First-principles data

rev-vdW-DF2 gives CH2NH adsorbed on Rh(111) a shortest C–Rh bond length between adsorbate and surface of 2.08 angstrom, a shortest N–Rh bond length between adsorbate and surface of 2.06 angstrom, a length of the C–H bond in the adsorbed state of 1.10 angstrom, a length of the C–N bond in the adsorbed state of 1.44 angstrom and a length of the N–H bond in the adsorbed state of 1.03 angstrom.